vdW-DF3-opt2 predicts that Ga substituting for Sn in La6Sn2NO [Fm-3m] (1 in 8) (remark: doubtful: it includes the strain energy of another functional's geometry) has a substitution energy of 0.89 eV.
vdW-DF-cx predicts that Rb_Ba in cubic IrNbBa2O6 [Fm-3m] (site fraction 1/6) (remark: doubtful: it includes the strain energy of another functional's geometry) has a substitution energy of 3.10 eV.
N12 predicts that Au substituting for Zn in Cu2ZnSnSe3Te [Cm] (1 in 4) (remark: doubtful: it includes the strain energy of another functional's geometry) has a substitution energy of 1.34 eV.
hybrid DFT (HSE06) predicts that As_Te (site 2 of 2) in monoclinic SnCdCu2STe3 [Cm] (site fraction 1/12) (remark: doubtful: it includes the strain energy of another functional's geometry) has a substitution energy of 1.22 eV.
DFT-PBEsol predicts that S_P in rhombohedral HgK2Rb2P2 [R-3m] (site fraction 1/8) has a substitution energy of -0.78 eV.
DFT (r2SCAN) predicts that Sb_Si in hexagonal Co3Ta2Si [P63/mmc] (site fraction 1/6) has a substitution energy of 2.16 eV.
rVV10 predicts that In substituting for Sn (site 1 of 2) in Ta2Sn3Se10 [P-1] (1 in 6) has a substitution energy of 0.04 eV.
vdW-DF predicts that P_S (next to 2 Sn and 1 Ti) in monoclinic ordered Zr0.5Ti0.5SnS4 [P2/m] (site fraction 1/16) (remark: doubtful: it includes the strain energy of another functional's geometry) has a substitution energy of 2.06 eV.
MACE-MPA-0 (machine-learned potential) gives P_N in rhombohedral Lu2C3N6 [R32] (site fraction 1/24) a substitution energy of 2.54 eV.
rMS-RPBEl predicts that Se_V in tetragonal lanthanum vanadate [I41/amd] (site fraction 1/8) (remark: doubtful: it includes the strain energy of another functional's geometry) has a substitution energy of 8.20 eV.
DFT (r2SCAN) predicts that F_S (6-fold site) in hexagonal Nb3S4 [P63/m] (site fraction 1/16) has a substitution energy of -0.73 eV.
DFT-PBEsol gives Re_Ga in hexagonal GaYO3 [P63cm] (site fraction 1/6) a substitution energy of 4.49 eV.